HSE06 gives Pb4SeS2Te (Cmmm) (remark: doubtful: the cell and its end members may not have kept one structure) an energy relative to the composition-weighted average of Pb4Se3Te and Pb4S3Te in their Cmmm forms of 19.37 meV per atom.